Simulation summary

When SrMnIrSi2 (I-4m2) is calculated with r2SCAN, the mean Bader charge (Sr) is 1.35 e, the mean Bader charge (Mn) is 0.50 e, the mean Bader charge (Ir) is -1.66 e and the mean Bader charge (Si) is -0.10 e.
We ran r2SCAN on Ba2Pt6SnAs (C2/m) and found that its mean Bader charge (Ba) is 1.39 e, its mean Bader charge (Pt) is -0.61 e, its mean Bader charge (Sn) is 0.72 e and its mean Bader charge (As) is 0.13 e.
When monoclinic Tl3AcSc2Te6 (C2/m, No. 12) is calculated with r²SCAN+rVV10, the mean Bader charge (Tl) is 0.48 e, the mean Bader charge (Sc) is 1.70 e, the mean Bader charge (Ac) is 1.88 e and the mean Bader charge (Te) is -1.12 e.
We ran r2SCAN on tetragonal Mg2ZnSn (P4/mmm, No. 123) and found that its mean Bader charge (Mg) is 1.49 e, its mean Bader charge (Zn) is -1.05 e and its mean Bader charge (Sn) is -1.94 e.
We ran r2SCAN on tetragonal LaPdGa6 (P4/mmm, No. 123) and found that its mean Bader charge (La) is 1.46 e, its mean Bader charge (Pd) is -0.92 e and its mean Bader charge (Ga) is -0.09 e.
When orthorhombic LaAuGa (Imm2, No. 44) is calculated with r2SCAN, the mean Bader charge (La) is 1.55 e, the mean Bader charge (Au) is -1.27 e and the mean Bader charge (Ga) is -0.27 e.
We ran r2SCAN on orthorhombic Sc4C2Sb (Cmcm, No. 63) and found that its mean Bader charge (Sc) is 1.56 e, its mean Bader charge (C) is -2.23 e and its mean Bader charge (Sb) is -1.73 e.
We ran r²SCAN+rVV10 on monoclinic Sn3AsS6 (P21/m, No. 11) and found that its mean Bader charge (Sn) is 1.36 e, its mean Bader charge (As) is 0.85 e and its mean Bader charge (S) is -0.82 e.
When monoclinic KNF5 (C2/m, No. 12) is calculated with r²SCAN+rVV10, the mean Bader charge (K) is 0.91 e, the mean Bader charge (N) is 0.91 e and the mean Bader charge (F) is -0.36 e.
When orthorhombic YbZn2 (Imma, No. 74) is calculated with r2SCAN, the mean Bader charge (Yb) is 1.33 e and the mean Bader charge (Zn) is -0.66 e.
We ran r2SCAN on Zr3S (Cmcm) and found that its mean Bader charge (Zr) is 0.56 e and its mean Bader charge (S) is -1.68 e.
We ran r2SCAN on tetragonal Co2ZnIn5 (P42/m, No. 84) and found that its mean Bader charge (Co) is -0.50 e, its mean Bader charge (Zn) is 0.02 e and its mean Bader charge (In) is 0.20 e.
When tetragonal BaSr2MgO (P4/mmm, No. 123) is calculated with r²SCAN+rVV10, the mean Bader charge (Ba) is 0.91 e, the mean Bader charge (Sr) is 1.19 e, the mean Bader charge (Mg) is -1.73 e and the mean Bader charge (O) is -1.55 e.
When orthorhombic ScCo2GeC (Cmcm, No. 63) is calculated with r2SCAN, the mean Bader charge (Sc) is 1.73 e, the mean Bader charge (Co) is -0.07 e, the mean Bader charge (Ge) is -0.30 e and the mean Bader charge (C) is -1.28 e.
We ran r2SCAN on tetragonal Sr2Pd4AuAs3 (P-4m2, No. 115) and found that its mean Bader charge (Sr) is 1.45 e, its mean Bader charge (Pd) is -0.35 e, its mean Bader charge (Au) is -0.46 e and its mean Bader charge (As) is -0.35 e.
We ran r2SCAN on orthorhombic ordered Hf0.5Ti0.5TaB2 (Pmm2, No. 25) and found that its mean Bader charge (Hf) is 1.30 e, its mean Bader charge (Ti) is 1.25 e, its mean Bader charge (Ta) is 1.16 e and its mean Bader charge (B) is -1.22 e.
When monoclinic MgNi3P2 (C2/m, No. 12) is calculated with r2SCAN, the mean Bader charge (Mg) is 1.68 e, the mean Bader charge (Ni) is -0.02 e and the mean Bader charge (P) is -0.80 e.
We ran r2SCAN on monoclinic Ca3La2Pd4 (P21/c, No. 14) and found that its mean Bader charge (Ca) is 1.29 e, its mean Bader charge (La) is 1.37 e and its mean Bader charge (Pd) is -1.65 e.
When Ba2PtZn3Sn4 (P-4m2) is calculated with r2SCAN, the mean Bader charge (Ba) is 1.26 e, the mean Bader charge (Pt) is -1.16 e, the mean Bader charge (Zn) is -0.12 e and the mean Bader charge (Sn) is -0.25 e.
We ran r2SCAN on cubic PdAg3 (Pm-3m, No. 221) and found that its mean Bader charge (Pd) is -0.22 e and its mean Bader charge (Ag) is 0.07 e.
When tetragonal ThAl4C4 (I4/m, No. 87) is calculated with r2SCAN, the mean Bader charge (Th) is 2.21 e, the mean Bader charge (Al) is 2.36 e and the mean Bader charge (C) is -2.92 e.
We ran r²SCAN+rVV10 on triclinic Cu2C4N2H3SCl (P-1, No. 2) and found that its mean Bader charge (Cu) is 0.61 e, its mean Bader charge (C) is 0.49 e, its mean Bader charge (N) is -1.30 e, its mean Bader charge (H) is 0.13 e, its mean Bader charge (S) is -0.26 e and its mean Bader charge (Cl) is -0.70 e.
When orthorhombic AcSnH (Cmcm, No. 63) is calculated with r2SCAN, the mean Bader charge (Ac) is 1.72 e, the mean Bader charge (Sn) is -1.01 e and the mean Bader charge (H) is -0.72 e.
When monoclinic Li2ScNpSe4 (P2/m, No. 10) is calculated with r2SCAN, the mean Bader charge (Li) is 0.91 e, the mean Bader charge (Sc) is 1.81 e, the mean Bader charge (Np) is 1.77 e and the mean Bader charge (Se) is -1.35 e.